Simulation summary

Ga4Al4TeSe7 (space group P3m1, no. 156), uniaxially strained by +2% along [11-20] by rVV10 => energy relative to the unstrained cell 2.404 meV/atom, uniaxial stress, positive in tension 1.411 GPa
ordered ZnSe0.8Te0.2 (space group I-4m2, no. 119), under biaxial strain of +2% in the (100) plane, other dimensions fixed by r²SCAN+D4 => energy relative to the unstrained cell 8.450 meV/atom, mean in-plane stress, positive in tension 2.746 GPa